DFT results

Calculations on the reaction [CHO2]* + Hf(NMe2)4 → NMe2* + [CHO2]Hf(NMe2)3* (Hf(NMe2)4 = tetrakis(dimethylamido)hafnium) at a full inhibitor layer of HCOOH (bound by HCOOH + OH* → CHO2* + H2O; 6.7 per nm²), less one molecule per cell, on a-HfO2 with an OH site density of 6.7 sites/nm² (1.19 nm² slab cell, gas phase at 10 Pa) with transition-state theory on optB88-vdW//r2SCAN+rVV10 (remark: not checked against measurements; from a constrained structure, not a true saddle; one patch of a glass that a learned potential made; the product can fall back, so it assumes a further step that takes 1 s; with estimated vibrations) yield a log10 of the net rate per site in s⁻¹, ignoring competing reactions (250 °C) of -4.2 and a log10 of the net rate per site in s⁻¹, ignoring competing reactions (350 °C) of -6.9.
With transition-state theory on r2SCAN+rVV10, we obtain for the reaction [C3H4F3S]* + HfCl4 → Cl* + [C3H4F3S]HfCl3 at a full inhibitor layer of CF3C2H4SH (bound by CF3C2H4SH → C3H4SF3* + ½ H2; 6.1 per nm²) on clean W(110) (1.48 nm² slab cell, gas phase at 10 Pa) (remark: not checked against measurements; a structure isn't fully relaxed; from a constrained structure, not a true saddle; the final products' energy is unknown; with estimated vibrations) a log10 of the net rate per site in s⁻¹, ignoring competing reactions (150 °C) of -53.4, a log10 of the net rate per site in s⁻¹, ignoring competing reactions (250 °C) of -43.5 and a log10 of the net rate per site in s⁻¹, ignoring competing reactions (350 °C) of -36.7.
Calculations on the reaction Ru(PhEt)(Et-chd) → Ru(Et-chd)* + PhEt* (Ru(PhEt)(Et-chd) = (1-ethyl-1,4-cyclohexadiene)(ethylbenzene)ruthenium) at a full inhibitor layer of acetylacetone (enol) (bound by Hacac → C5H7O2* + ½ H2; 2.7 per nm²), less one molecule per cell, on clean Cu(111) (1.48 nm² slab cell, gas phase at 10 Pa) with transition-state theory on optB88-vdW//r2SCAN+rVV10 (remark: not checked against measurements; a by-product's leaving isn't counted; from a constrained structure, not a true saddle; the inhibitors move aside, over an unknown barrier; the product can fall back, so it assumes a further step that takes 1 s; with estimated vibrations) yield a log10 of the net rate per site in s⁻¹, ignoring competing reactions (150 °C) of 0.7, a log10 of the net rate per site in s⁻¹, ignoring competing reactions (250 °C) of -1.5 and a log10 of the net rate per site in s⁻¹, ignoring competing reactions (350 °C) of -3.2.
With r2SCAN+rVV10, we obtain for the reaction OMe* + MoCl5 → Cl* + MoCl4(OMe) on α-cristobalite SiO2(101) surface with 4.9 OCH3 groups per nm² (A = 1.63 nm² per cell) (remark: this method missed its lab check on barriers; an approximate top, which may be no true saddle) an activation barrier (from the adsorbed state) of 1.23 eV and a transition-state energy (relative to the separated reactants) of 0.41 eV.
Calculations on tetrakis(dimethylamido)hafnium adsorbed on a full inhibitor layer of (dimethylamino)trimethylsilane (bound by SiMe3(NMe2) → SiC5H14N* + ½ H2; 2.2 per nm²) on clean Ru(10-10) (0.92 nm² slab cell, gas phase at 10 Pa) with transition-state theory on r2SCAN+rVV10 (remark: not checked against measurements; crowded by its periodic images; its electronic state is in doubt; r2SCAN+rVV10's magnetism here may be an artefact; the inhibitors move aside, over an unknown barrier; with estimated vibrations) yield a log10 of the equilibrium fractional coverage by the intact molecule, ignoring reactions (250 °C) of -5.4.
Calculations on dicobalt hexacarbonyl tert-butylacetylene adsorbed on a full inhibitor layer of aniline (bound by aniline → C6H6N* + ½ H2; 4.5 per nm²), less one molecule per cell, on clean TiN (100) facet (A = 1.78 nm² per cell) with rev-vdW-DF2//r2SCAN+rVV10 (remark: not checked against measurements) yield a molecular adsorption energy (negative if bound) of -0.72 eV.